DFT results

CCSD(T)//ωB97X-D3(BJ) run on gaseous ScBr3, name: scandium tribromide (remark: not checked against measurements) finished: VIE = 10.77 eV, adiabatic ionization potential = 10.25 eV, vertical EA = 1.73 eV, AEA = 1.96 eV, vertical detachment energy of the anion = 2.21 eV
PBE0-D3(BJ)//ωB97X-D3(BJ) run on gaseous AuBr3, name: gold tribromide (remark: not checked against measurements) finished: VIE = 9.82 eV, adiabatic ionisation energy to the rearranged cation = 9.08 eV, vertical EA = 4.00 eV, AEA = 4.34 eV, vertical detachment energy of the anion = 4.54 eV
CCSD(T)//ωB97X-D3(BJ) run on gaseous W(O)H2, name: dihydridooxotungsten (remark: not checked against measurements) finished: VIE = 9.48 eV, adiabatic ionization potential = 8.30 eV, vertical EA = 1.32 eV
B2GP-PLYP-D3(BJ)//ωB97X-D3(BJ) run on gaseous MnBr(CO)2, name: bromodicarbonylmanganese (remark: not checked against measurements; spin-contaminated) finished: VIE = 7.20 eV, adiabatic ionization potential = 6.68 eV, vertical EA = 0.95 eV
r2SCAN-D4//ωB97X-D3(BJ) run on gaseous NiCl2(NMe3), name: dichloro(trimethylamine)nickel (remark: not checked against measurements) finished: VIE = 8.93 eV, first adiabatic ionization energy (cation fragmented but still loosely held together) = 8.56 eV, vertical EA = 1.62 eV, AEA = 1.73 eV, vertical detachment energy of the anion = 1.92 eV
B2GP-PLYP-D3(BJ)//ωB97X-D3(BJ) run on gaseous IrCl, name: iridium monochloride (remark: not checked against measurements; not a one-electron transition, so may not be a spectrum's first strong band) finished: VIE = 9.12 eV
CCSD(T)//ωB97X-D3(BJ) run on gaseous SnH2Et2, name: diethyldihydridotin (remark: not checked against measurements) finished: VIE = 9.50 eV, adiabatic ionization potential = 8.63 eV
r2SCAN-D4//ωB97X-D3(BJ) run on gaseous InCl2(NMe3), name: dichloro(trimethylamine)indium (remark: not checked against measurements) finished: VIE = 7.72 eV, adiabatic ionization potential = 6.80 eV, vertical EA = 1.66 eV, AEA = 2.51 eV, vertical detachment energy of the anion = 3.15 eV
PBE0-D3(BJ)//ωB97X-D3(BJ) run on gaseous Ni(PF3)3, name: tris(trifluorophosphine)nickel (remark: not checked against measurements; the double hybrid and the other functionals disagree) finished: VIE = 8.63 eV, adiabatic ionization potential = 7.75 eV
CCSD(T)//ωB97X-D3(BJ) run on gaseous PH2(OSiMe3), name: (trimethylsiloxy)phosphine (remark: not checked against measurements) finished: VIE = 9.49 eV, adiabatic ionization potential = 8.39 eV
PBE0-D3(BJ)//ωB97X-D3(BJ) run on gaseous In(OEt)3, name: triethoxoindium (remark: not checked against measurements) finished: VIE = 9.13 eV, adiabatic ionization potential = 8.46 eV, AEA = 1.49 eV, vertical detachment energy of the anion = 2.67 eV
PBE0-D3(BJ)//ωB97X-D3(BJ) run on gaseous AuMe2(PMe3), name: dimethyl(trimethylphosphine)gold (remark: not checked against measurements) finished: VIE = 6.19 eV, adiabatic ionization potential = 5.77 eV, vertical EA = 0.38 eV, adiabatic electron affinity EA_ad (anion fragments into a weakly bound complex) = 1.83 eV, E(neutral) − E(anion) at the optimised anion geometry (weakly bound fragments) = 3.50 eV
B2GP-PLYP-D3(BJ)//ωB97X-D3(BJ) run on gaseous Al(OiPr)2, name: diisopropoxoaluminium (remark: not checked against measurements) finished: VIE = 7.76 eV, adiabatic ionisation energy to the rearranged cation = 6.50 eV, vertical EA = 0.97 eV, AEA = 1.46 eV, vertical detachment energy of the anion = 1.87 eV
r2SCAN-D4//ωB97X-D3(BJ) run on gaseous AlH(AsH3), name: (arsine)hydridoaluminium (remark: not checked against measurements; the neutral has a lower form) finished: VIE = 7.22 eV, adiabatic ionization potential = 6.83 eV, vertical EA = 0.46 eV, adiabatic electron affinity (rearranged anion) = 2.46 eV
CCSD(T)//ωB97X-D3(BJ) run on gaseous pyridine finished: VIE = 9.71 eV, adiabatic ionization potential = 9.18 eV
r2SCAN-D4//ωB97X-D3(BJ) run on gaseous [AlMe2(OiPr)]2, name: isopropoxodimethylaluminium dimer (remark: not checked against measurements) finished: VIE = 7.96 eV, adiabatic ionization potential = 7.85 eV
B2GP-PLYP-D3(BJ)//ωB97X-D3(BJ) run on gaseous Fe(dmbd), name: (2,3-dimethylbutadiene)iron (remark: not checked against measurements) finished: VIE = 6.56 eV, vertical EA = 0.32 eV
ωB97M-V//ωB97X-D3(BJ) run on gaseous Co(CO)3, name: tricarbonylcobalt finished: VIE = 7.68 eV
ωB97M-V//ωB97X-D3(BJ) run on gaseous C6HF5, name: pentafluorobenzene finished: VIE = 9.78 eV, adiabatic ionization potential = 9.41 eV, AEA = 0.20 eV
B2GP-PLYP-D3(BJ)//ωB97X-D3(BJ) run on gaseous Hf(CH2Ph)Cl3, name: (benzyl)trichlorohafnium (remark: not checked against measurements) finished: VIE = 8.58 eV, adiabatic ionisation energy to the rearranged cation = 7.65 eV, vertical EA = 0.53 eV, adiabatic electron affinity (rearranged anion) = 0.95 eV, vertical detachment energy of the rearranged negative ion = 1.56 eV
ωB97M-V//ωB97X-D3(BJ) run on gaseous AgO, name: silver monoxide (remark: not checked against measurements) finished: VIE = 9.01 eV, adiabatic ionization potential = 8.81 eV, vertical EA = 1.11 eV, vertical detachment energy of the anion = 1.21 eV
PBE0-D3(BJ)//ωB97X-D3(BJ) run on gaseous ZrCpF2, name: (cyclopentadienyl)difluorozirconium (remark: not checked against measurements) finished: VIE = 6.88 eV, adiabatic ionization potential = 6.77 eV, vertical EA = 0.28 eV, AEA = 0.37 eV, vertical detachment energy of the anion = 0.43 eV
PBE0-D3(BJ)//ωB97X-D3(BJ) run on gaseous TaClBr3, name: tribromochlorotantalum (remark: not checked against measurements) finished: VIE = 7.27 eV, adiabatic ionization potential = 6.94 eV, vertical EA = 1.77 eV, AEA = 2.00 eV, vertical detachment energy of the anion = 2.35 eV
ωB97M-V//ωB97X-D3(BJ) run on gaseous Nb(SH)2, name: bis(sulfanyl)niobium (remark: not checked against measurements) finished: VIE = 7.65 eV, adiabatic ionization potential = 7.35 eV, vertical EA = 1.25 eV